Computed values

DFT (r2SCAN) gives ordered C-for-In substitution (1 per 8 In sites) in InP (indium phosphide) in F-43m (R3m In7CP8 simulation cell, zero net charge) (remark: good to about 1 Å³) a volume change per C atom relative to the pure host of -20.5 Å^3.